Calculated properties

HSE06 (partly with r²SCAN force constants) + T-matrix and Boltzmann transport predicts that Mn on In's site in bixbyite In2O3 (space group Ia-3) (C2-symmetric In site, charge +2, 2 unpaired electrons, no free-carrier scattering, 1e20 defects/cm³) (remark: the same calculation in r2SCAN missed its lab check on dopants that give free carriers; the defect's scattering is probably a little low; leaves out scattering by the defect's spin or reorientation) has a drop in κ_lat at room temperature of 19 % and an extra thermal resistivity at room temperature of 19 m K/kW.